First-principles data

HfCrSi (Pnma), (010) surface, 5.1 Å film by DFT-PBEsol (remark: doubtful) → magnetic moment 0.47 μB/atom
PdNi4, (100) film, about 7 Å thick ({211} on the underlying cubic axes) by WC → magnetic moment 0.61 μB/atom
Ir-Co-Al compound Ir2CoAl, slab model of the (11-20) surface, ≈8 Å thick, Al → Ag substitution at the outermost Al sites by DFT-PBEsol → magnetic moment 0.36 μB/atom
MnAu4Ag (P4/mmm) by WC (remark: not the ground state) → magnetic moment 0.71 μB/atom